LDA on r2SCAN+rVV10 geometries gives a slab model of the orthorhombic Pbcn ZrO<sub>2</sub> (100) surface (free-standing, 6 cation layers) (indexed on a 5.0 × 5.6 × 5.2 Å cell, with 1 × (O replaced by 2 F) on each face per 29 Å² cell) (remark: not checked against measurements) a relative energy of the parent bulk polymorph, referenced to bulk monoclinic P21/c of 198.1 meV per cation.